Computed values

Task: estimate the rev-vdW-DF2//r2SCAN+rVV10 result for the etch step (*N)2(*NH)SiH + H2O(g) → (*N)2(*NH)Si(OH) + H2(g) (H2O replacing H) on β-Si3N4(0001) surface with 6.0 NH2 groups and 6.0 NH groups per nm² (1.50 nm² cell) (remark: r2SCAN+rVV10 missed its lab check on barriers).
Answer: activation barrier (from the adsorbed state) 2.04 eV, transition-state energy (relative to the separated reactants) 1.49 eV and reverse barrier (from the adsorbed products) 2.83 eV

Q: What does PBEsol give for ZrO2 (Pca2₁) doped with Si at 6.25% of the cation sublattice ((111) film at 0% biaxial strain, one quasi-random Zr30Si2O64 cell) (remark: not checked against measurements)?
A: The mean static permittivity (at fixed strain) is 27.5, the static permittivity normal to the film (at fixed strain) is 28.2, the mean optical permittivity is 5.37, the static permittivity along the long axis a (at fixed strain) is 20.7, the static permittivity along b (at fixed strain) is 30.3 and the static permittivity along the polar axis c (at fixed strain) is 31.7.